DFT results

Within r2SCAN+rVV10, LaBiO2Te in Cmcm, orthorhombic is found to have a magnetic moment of 0.00 μB per atom.
Within HSE06+D3, AgAlP2S6 in P-31c, trigonal is found to have a magnetic moment of 0.00 μB per atom.
Within r²SCAN, ScW3Re in R3m, rhombohedral is found to have a magnetic moment of 0.00 μB per atom.
Within r²SCAN, TaMo in P4/nmm, tetragonal is found to have a magnetic moment of 0.00 μB per atom.
Within GGA-PBEsol, Fe4CoAlSi4 in R3m, rhombohedral (remark: the magnetic order is undecided) is found to have a magnetic moment of 0.02 μB per atom.
Ni3PdAs4 in P-3m1, trigonal was studied in r²SCAN, where its magnetic moment equals 0.00 μB per atom.
LaGdCuTiO6 in P21, monoclinic was studied in r2SCAN+U (remark: the magnetic order is undecided), where its magnetic moment equals 0.00 μB per atom.
Within r2SCAN+rVV10, RbTl2LaS3 in P21/m, monoclinic is found to have a magnetic moment of 0.00 μB per atom.
Within r²SCAN, MgAl4SiP6 in C222, orthorhombic is found to have a magnetic moment of 0.00 μB per atom.
LiCa4GaAs4 in P21, monoclinic was studied in HSE, where its magnetic moment equals 0.00 μB per atom.
CdGe6Te7 in R3m, rhombohedral was studied in r2SCAN+rVV10, where its magnetic moment equals 0.00 μB per atom.
Li3CaB6C6 in P-31m, trigonal was studied in r²SCAN, where its magnetic moment equals 0.00 μB per atom.
MgV3O7 in Pmmn, orthorhombic was studied in r2SCAN+U (remark: the magnetic order is undecided), where its magnetic moment equals 0.09 μB per atom.
Ba6N2Se3 in R-3c, rhombohedral was studied in HSE, where its magnetic moment equals 0.00 μB per atom.
Sc2ZrNbN4 in P4/mmm, tetragonal was studied in r²SCAN, where its magnetic moment equals 0.00 μB per atom.
CaCo2Sb2O8 in Cmc21 was studied in r2SCAN+U, where its magnetic moment equals 0.00 μB per atom.
Within r²SCAN, ScHf2ZrC3N in R3m, rhombohedral is found to have a magnetic moment of 0.00 μB per atom.
Within r2SCAN+rVV10, GeAs2Te2 in R-3m, rhombohedral is found to have a magnetic moment of 0.00 μB per atom.
Na4CdP2 in R-3m, rhombohedral was studied in r2SCAN+rVV10, where its magnetic moment equals 0.00 μB per atom.
Hf5Ge3N in P63/mcm, hexagonal was studied in r²SCAN, where its magnetic moment equals 0.00 μB per atom.
GaHf3N2 in P63/mmc, hexagonal was studied in r2SCAN+rVV10, where its magnetic moment equals 0.00 μB per atom.
Within r²SCAN, Au2Si in Fm-3m is found to have a magnetic moment of 0.00 μB per atom.
Within r2SCAN+rVV10, CaGe5(P2Se6)3 in P1, triclinic is found to have a magnetic moment of 0.00 μB per atom.
Within r²SCAN, Co3P in Cmcm is found to have a magnetic moment of 0.70 μB per atom.
TiSi39C40 in Pm, monoclinic was studied in HSE, where its magnetic moment equals 0.00 μB per atom.
Ba3LaTi4O12 in Im-3m, cubic was studied in r2SCAN+U (remark: the magnetic order is undecided), where its magnetic moment equals 0.05 μB per atom.
ErPd5As in P4/mmm, tetragonal was studied in r²SCAN (remark: 4f moments left out), where its magnetic moment equals 0.00 μB per atom.
Cr5PoTe4 in I4/m was studied in r²SCAN, where its magnetic moment equals 2.00 μB per atom.
ordered Hg0.5Cd0.5AsP in Pc, monoclinic was studied in r2SCAN+rVV10, where its magnetic moment equals 0.00 μB per atom.
Ga2SnSe3 in P3m1, trigonal was studied in r²SCAN, where its magnetic moment equals 0.00 μB per atom.
Within r²SCAN, Ta2WRe in Cmmm, orthorhombic is found to have a magnetic moment of 0.00 μB per atom.
Within HSE, Na3CuSn2Ge2 in Pmmn, orthorhombic is found to have a magnetic moment of 0.00 μB per atom.